Computed values

According to DFT-HSE06, a neutral missing Cu atom (site 1 of 2) in hexagonal NbCu₂ (space group P6₃/mmc) (36-atom cell, Cu-rich) (remark: doubtful: it includes the strain energy of another functional's geometry) has a formation energy E_f of 1.28 eV.